RPBE on rescaled r2SCAN geometries predicts that H at a vacancy trap site in W in Im-3m, No. 229 (equilibrium vacancies, 1 bar H2, compound formation excluded) (remark: not checked against measurements; it has a very soft mode at the vacancy, so its vibrations are rough) has a log₁₀ c_eq (dissolved H atoms per host atom, T = 100 °C) of -43.2, a log₁₀ c_eq (dissolved H atoms per host atom, T = 400 °C) of -24.8 and a log₁₀ c_eq (dissolved H atoms per host atom, T = 800 °C) of -16.2.
RPBE on rescaled r2SCAN geometries gives H trapped at a vacancy in Nb in Im-3m (vacancies in equilibrium, under 1 bar of H2, if no compound forms) (remark: not checked against measurements) a log₁₀ c_eq (dissolved H atoms per host atom, T = 100 °C) of -30.3, a log₁₀ c_eq (dissolved H atoms per host atom, T = 400 °C) of -17.8 and a log₁₀ c_eq (dissolved H atoms per host atom, T = 800 °C) of -12.0.
r2SCAN meta-GGA predicts that interstitial hydrogen in RhSi in Pnma, No. 62 (in equilibrium with H2 at 1 bar, compound phases excluded) (remark: not checked against measurements) has a log₁₀ c_eq (dissolved H atoms per host atom, T = 100 °C) of -12.6, a log₁₀ c_eq (dissolved H atoms per host atom, T = 400 °C) of -8.5 and a log₁₀ c_eq (dissolved H atoms per host atom, T = 800 °C) of -6.5.
r2SCAN meta-GGA predicts that interstitial H in V2AlC in P63/mmc (under 1 bar of H2, if no compound forms) (remark: not checked against measurements) has a log₁₀ c_eq (dissolved H atoms per host atom, T = 100 °C) of -7.4, a log₁₀ c_eq (dissolved H atoms per host atom, T = 400 °C) of -5.7 and a log₁₀ c_eq (dissolved H atoms per host atom, T = 800 °C) of -4.9.
r2SCAN+rVV10 on rescaled r2SCAN geometries predicts that interstitial hydrogen in NbAl3 in I4/mmm, No. 139 (in equilibrium with H2 at 1 bar, compound phases excluded) (remark: not checked against measurements) has a log₁₀ c_eq (dissolved H atoms per host atom, T = 100 °C) of -9.7, a log₁₀ c_eq (dissolved H atoms per host atom, T = 400 °C) of -7.0 and a log₁₀ c_eq (dissolved H atoms per host atom, T = 800 °C) of -5.7.
r2SCAN meta-GGA gives interstitial H in TiC in Fm-3m (under 1 bar of H2, if no compound forms) (remark: not checked against measurements) a log₁₀ c_eq (dissolved H atoms per host atom, T = 100 °C) of -17.3, a log₁₀ c_eq (dissolved H atoms per host atom, T = 400 °C) of -11.0 and a log₁₀ c_eq (dissolved H atoms per host atom, T = 800 °C) of -8.1.
PBEsol on rescaled RPBE geometries gives interstitial H in Co in Fm-3m (ferromagnetic, under 1 bar of H2, if no compound forms) a log₁₀ c_eq (dissolved H atoms per host atom, T = 400 °C) of -2.5 and a log₁₀ c_eq (dissolved H atoms per host atom, T = 800 °C) of -2.8.
RPBE on rescaled r2SCAN geometries predicts that interstitial H in RhAl in Pm-3m (under 1 bar of H2, if no compound forms) (remark: not checked against measurements) has a log₁₀ c_eq (dissolved H atoms per host atom, T = 100 °C) of -22.0, a log₁₀ c_eq (dissolved H atoms per host atom, T = 400 °C) of -13.4 and a log₁₀ c_eq (dissolved H atoms per host atom, T = 800 °C) of -9.4.
r2SCAN meta-GGA gives interstitial hydrogen in WC in P-6m2, No. 187 (in equilibrium with H2 at 1 bar, compound phases excluded) (remark: not checked against measurements) a log₁₀ c_eq (dissolved H atoms per host atom, T = 100 °C) of -13.1, a log₁₀ c_eq (dissolved H atoms per host atom, T = 400 °C) of -8.9 and a log₁₀ c_eq (dissolved H atoms per host atom, T = 800 °C) of -7.0.
r2SCAN meta-GGA predicts that interstitial hydrogen in Zr in P63/mmc, No. 194 (in equilibrium with H2 at 1 bar, compound phases excluded) (remark: beyond the dilute limit, so only a formal value) has a log₁₀ c_eq (dissolved H atoms per host atom, T = 100 °C) of 4.0, a log₁₀ c_eq (dissolved H atoms per host atom, T = 400 °C) of 0.9 and a log₁₀ c_eq (dissolved H atoms per host atom, T = 800 °C) of -0.6.
RPBE predicts that interstitial H in Ni in Fm-3m (ferromagnetic, under 1 bar of H2, if no compound forms) has a log₁₀ c_eq (dissolved H atoms per host atom, T = 100 °C) of -6.1, a log₁₀ c_eq (dissolved H atoms per host atom, T = 400 °C) of -4.8 and a log₁₀ c_eq (dissolved H atoms per host atom, T = 800 °C) of -4.2.
RPBE on rescaled r2SCAN geometries gives interstitial hydrogen in WN in Pm-3m, No. 221 (in equilibrium with H2 at 1 bar, compound phases excluded) (remark: not checked against measurements) a log₁₀ c_eq (dissolved H atoms per host atom, T = 100 °C) of -7.0, a log₁₀ c_eq (dissolved H atoms per host atom, T = 400 °C) of -5.7 and a log₁₀ c_eq (dissolved H atoms per host atom, T = 800 °C) of -5.0.
r2SCAN+rVV10 on rescaled r2SCAN geometries gives interstitial hydrogen in ScAl in Pm-3m, No. 221 (in equilibrium with H2 at 1 bar, compound phases excluded) (remark: not checked against measurements) a log₁₀ c_eq (dissolved H atoms per host atom, T = 100 °C) of -5.3, a log₁₀ c_eq (dissolved H atoms per host atom, T = 400 °C) of -4.3 and a log₁₀ c_eq (dissolved H atoms per host atom, T = 800 °C) of -3.8.
PBEsol on rescaled r2SCAN geometries predicts that interstitial H in Ta2AlC in P63/mmc (under 1 bar of H2, if no compound forms) (remark: not checked against measurements) has a log₁₀ c_eq (dissolved H atoms per host atom, T = 100 °C) of -5.9, a log₁₀ c_eq (dissolved H atoms per host atom, T = 400 °C) of -4.9 and a log₁₀ c_eq (dissolved H atoms per host atom, T = 800 °C) of -4.3.